1. ordered Ta0.5Nb0.5N [C2], ε_biax = -1% in the (010) plane: r2SCAN+rVV10 density of states within about 0.4 eV of the Fermi level 0.112 states/eV per atom
2. TaMo3S6Se2 [Imm2]: r2SCAN+D3(BJ) (remark: doubtful) density of states within about 0.4 eV of the Fermi level 0.225 states/eV per atom
3. WS3 (tungsten(VI) sulfide) [P6/mmm]: PBE+D3(BJ) density of states within about 0.4 eV of the Fermi level 0.536 states/eV per atom
4. half-Heusler LiAuSb: rev-vdW-DF2 density of states within about 0.4 eV of the Fermi level 0.438 states/eV per atom
5. ordered Co2Si0.25Ge0.75 [Imm2], at 8 GPa: LDA density of states within about 0.4 eV of the Fermi level 1.106 states/eV per atom
6. ordered Zr0.125Ti0.875Si [Pmmm], uniaxial strain ∥ [100]: -1%: GGA-PBE density of states within about 0.4 eV of the Fermi level 0.562 states/eV per atom
7. ordered VW0.5Mo0.5S4 [Pmm2], ε_biax = -0.8% in the (010) plane: PBE+D3(BJ) (remark: doubtful) density of states within about 0.4 eV of the Fermi level 0.460 states/eV per atom
8. CoNi7Si3Ge [Pm], +2.4% strain along [001], no Poisson relaxation: GGA-PBEsol density of states within about 0.4 eV of the Fermi level 0.457 states/eV per atom, energy relative to the unstrained cell 6.326 meV/atom, uniaxial stress, positive in tension 7.555 GPa
9. V4GaSe8 [F-43m], constrained to the V4GaS8 lattice: GGA-PBEsol density of states within about 0.4 eV of the Fermi level 0.635 states/eV per atom
10. Ge3As4 [Fd-3m]: GGA-PBEsol density of states within about 0.4 eV of the Fermi level 0.576 states/eV per atom
11. Y2Zn17 [R-3m], +2.4% strain along [0001], no Poisson relaxation: LDA density of states within about 0.4 eV of the Fermi level 0.237 states/eV per atom
12. Nb2WHfO8 [C2/m], constrained to the Nb2WVO8 lattice: GGA-PBE density of states within about 0.4 eV of the Fermi level 0.495 states/eV per atom
13. TaWAl2N4 [P3m1]: GGA-PBE density of states within about 0.4 eV of the Fermi level 0.518 states/eV per atom
14. Ti3WSi8 [Amm2]: GGA-PBEsol density of states within about 0.4 eV of the Fermi level 0.476 states/eV per atom
15. Re2MoO9 [Cmmm], at 9 GPa: r²SCAN (remark: doubtful) density of states within about 0.4 eV of the Fermi level 0.274 states/eV per atom
16. thiospinel FeNi2S4, ε_biax = +0.75% in the (111) plane: LDA density of states within about 0.4 eV of the Fermi level 0.551 states/eV per atom
17. Co2NiPt2CuAl6 [Pmm2], uniaxial strain ∥ [001]: +0.8%: GGA-PBEsol density of states within about 0.4 eV of the Fermi level 0.388 states/eV per atom, energy relative to the unstrained cell 0.454 meV/atom, uniaxial stress, positive in tension 1.550 GPa
18. TaMo2C3 [P-6m2]: r²SCAN density of states within about 0.4 eV of the Fermi level 0.379 states/eV per atom
19. Mg3Ag13 [P4mm]: GGA-PBEsol density of states within about 0.4 eV of the Fermi level 0.266 states/eV per atom
20. WReS4 [Pm]: PBE+D3(BJ) density of states within about 0.4 eV of the Fermi level 0.300 states/eV per atom
21. CaMgCuS3 [P-62m]: WC (remark: doubtful) density of states within about 0.4 eV of the Fermi level 0.505 states/eV per atom
22. Sb3Te4 [P63/m]: GGA-PBEsol (remark: doubtful) density of states within about 0.4 eV of the Fermi level 0.462 states/eV per atom
23. TaMnB4 [P63mc], spins alternating (0001) planes: GGA-PBE density of states within about 0.4 eV of the Fermi level 0.411 states/eV per atom, largest spin moment on one atom 1.300 μB
24. CoIn3 [P42/mnm], -1.5% biaxial strain in the (001) plane: SCAN density of states within about 0.4 eV of the Fermi level 0.396 states/eV per atom
25. TaSiCSn [P3m1]: GGA-PBE density of states within about 0.4 eV of the Fermi level 0.647 states/eV per atom
26. ordered NbS0.5Se1.5 [P-6m2]: GGA-PBE (remark: doubtful) density of states within about 0.4 eV of the Fermi level 0.713 states/eV per atom
27. B2Al4N3Sb3 [P3m1]: r²SCAN density of states within about 0.4 eV of the Fermi level 0.243 states/eV per atom
28. CuCr2S4 (copper thiochromite) [Fd-3m], starting from the I41/amd structure: GGA-PBE density of states within about 0.4 eV of the Fermi level 0.409 states/eV per atom, spin polarisation near the Fermi level 81.55 %, largest spin moment on one atom 2.557 μB
29. Mo3ReS8 [Pmm2], under biaxial strain of -4.5% in the (010) plane, other dimensions fixed: GGA-PBE (remark: doubtful: the average over energy may be far from the value at the Fermi level itself, and can even change the other way) density of states within about 0.4 eV of the Fermi level 0.215 states/eV per atom
30. Hf3Nb3Al2C4 [P-3m1], -1.5% uniaxial strain along [0001]: GGA-PBE density of states within about 0.4 eV of the Fermi level 0.323 states/eV per atom, energy relative to the unstrained cell 2.944 meV/atom, uniaxial stress, positive in tension -3.999 GPa
31. CrMo3N2 [C2/m]: LDA density of states within about 0.4 eV of the Fermi level 0.662 states/eV per atom
32. Pb3C2Ge [P3m1]: r2SCAN+rVV10+SOC density of states within about 0.4 eV of the Fermi level 0.196 states/eV per atom